DFT results

Q: What does r²SCAN give for a neutral Cd vacancy (site 3 of 3) in Cd3Zn4Te7 (P1) (42-atom cell, from the pure elements)?
A: The E_f is 2.77 eV.

Q: What does SevenNet-0 (machine-learned potential) give for a neutral vacancy on the Ir sublattice (VIr) (4-fold site) in orthorhombic Cr₂Ir₃B₅ (Imm2) (supercell size: 50 atoms, reference: pure elements)?
A: The E_f is 2.22 eV.

Task: estimate the BEEF-vdW result for a neutral Mo-on-V antisite in VMo2 (Cmcm) (36-atom cell, Mo-rich) (remark: doubtful: it includes the strain energy of another functional's geometry).
Answer: E_f -0.02 eV

Q: What does r²SCAN+D3(BJ) give for a neutral vacancy on the Zn sublattice (VZn) (site 1 of 6) in rhombohedral MgZn₆O₇ (R3m) (supercell size: 42 atoms, reference: pure elements) (remark: doubtful: it includes the strain energy of another functional's geometry)?
A: The E_f is 6.17 eV.